When hexagonal WV4C5 in P-6m2 (lattice parameters set to WMo4C5 values) is calculated with mBEEF, the magnetization M is 0.37 μB per atom. When trigonal SrBeSbH in P3m1 is calculated with DFT (r2SCAN), the highest Γ-point phonon frequency of the simulation cell is 1509 cm⁻¹. When hafnon (HfSiO4) is calculated with DFT (r2SCAN), the lattice constant a is 6.556 Å, the lattice parameter c is 5.966 Å, the density ρ is 7.009 g/cc, the mean distance to the closest neighbouring atom is 1.704 Å and the average distance between Si and its 4 nearest neighbours is 1.624 Å. In experiments on it, a = 6.572, c = 5.963 Å (hafnon (zircon type), synthetic) and the density is 6.97 g/cm³ (hafnon (zircon type)). We ran hybrid DFT (HSE06) on monoclinic In3AlN3Sb in Cm and found that its formation enthalpy is 0.02 eV atom⁻¹.